Within HSE06+D3(BJ), C$_{20}$H$_{20}$AsF$_{6}$O$_{4}$S$_{12}$ (P$\bar{1}$) is found to have a mean density of states in a window of roughly ±0.4 eV centred on E$_{F}$ of 0.062 states/eV per atom. ordered Zr$_{0.5}$Ti$_{0.5}$Si$_{0.75}$Ge$_{0.25}$Te (Pm) was studied in DFT-PBEsol, where its mean density of states in a window of roughly ±0.4 eV centred on E$_{F}$ equals 0.266 states/eV per atom and its energy relative to the ordered Fmm2 structure equals 4.898 meV/atom. Within optB88-vdW, Fe3 Pb1 Te2 (P6$_{3}$/mmc) is found to have a mean density of states in a window of roughly ±0.4 eV centred on E$_{F}$ of 0.841 states/eV per atom, a spin polarisation near the Fermi level of -22.30 % and a highest spin magnetic moment among all atomic sites of 2.646 μB. Within DFT-r2SCAN, MoReS2Te2 (Cm) (+2.4% shear strain between [001] and [010]) is found to have a mean density of states in a window of roughly ±0.4 eV centred on E$_{F}$ of 0.235 states/eV per atom. Within SCAN, Ag7 Ni2 Sb1 Sn2 (P$\bar{3}$m1) (at a pressure of 12 GPa) is found to have a mean density of states in a window of roughly ±0.4 eV centred on E$_{F}$ of 0.319 states/eV per atom. AuIn2 (Pnma) (-2% biaxial strain in the (001) plane) was studied in OFR2, where its mean density of states in a window of roughly ±0.4 eV centred on E$_{F}$ equals 0.378 states/eV per atom. Within SG4, As1 Bi1 Ga2 Sn4 (P1) is found to have a mean density of states in a window of roughly ±0.4 eV centred on E$_{F}$ of 0.195 states/eV per atom. Ni2MnFe (Pmm2) was studied in vdW-DF-cx, where its mean density of states in a window of roughly ±0.4 eV centred on E$_{F}$ equals 1.246 states/eV per atom, its spin polarisation near the Fermi level equals 19.18 % and its highest spin magnetic moment among all atomic sites equals 2.525 μB. ZrTaSn2S8 (P2/m) (on the lattice of ZrTaSn2Se8) was studied in rev-vdW-DF2, where its mean density of states in a window of roughly ±0.4 eV centred on E$_{F}$ equals 0.259 states/eV per atom. Within DFT-PBEsol, Co2 Hf3 Pt2 Si5 (Pmm2) is found to have a mean density of states in a window of roughly ±0.4 eV centred on E$_{F}$ of 0.498 states/eV per atom. C8 Nb3 Si5 (P3m1) (at a pressure of 4 GPa) was studied in DFT-r2SCAN, where its mean density of states in a window of roughly ±0.4 eV centred on E$_{F}$ equals 0.325 states/eV per atom. Within rVV10, Ta4MoTe10 (R3m) is found to have a mean density of states in a window of roughly ±0.4 eV centred on E$_{F}$ of 0.615 states/eV per atom. Within SCAN+rVV10, Ag3 F7 Fe1 (Cmmm) is found to have a mean density of states in a window of roughly ±0.4 eV centred on E$_{F}$ of 0.341 states/eV per atom, a spin polarisation near the Fermi level of 59.54 % and a highest spin magnetic moment among all atomic sites of 4.254 μB. Within DFT-r2SCAN, Au1 Pd3 Sb6 Sn2 (R$\bar{3}$) is found to have a mean density of states in a window of roughly ±0.4 eV centred on E$_{F}$ of 0.433 states/eV per atom. AuGa2Sb3As6 (P3m1) was studied in r2SCAN+D3(BJ), where its mean density of states in a window of roughly ±0.4 eV centred on E$_{F}$ equals 0.324 states/eV per atom. ordered Sr$_{0.5}$Ca$_{0.5}$Se$_{2}$ (C2/m) was studied in DFT-PBEsol, where its mean density of states in a window of roughly ±0.4 eV centred on E$_{F}$ equals 0.350 states/eV per atom.